First-principles data

crystal & space group & system & theory & result \\
\hline
C14 Mn$_{2}$Ta & - & - & r²SCAN & mass per unit volume 11.30 g/cm3; ΔE vs. competing phases -8 meV per atom; cohesive energy 4.90 eV/atom; electronic DOS g(E$_{F}$) 0.78 per eV per atom \\
rhombohedral Mg$_{3}$O$_{6}$W & #148 & no spin & r²SCAN & theoretical direct band gap 3.83 eV \\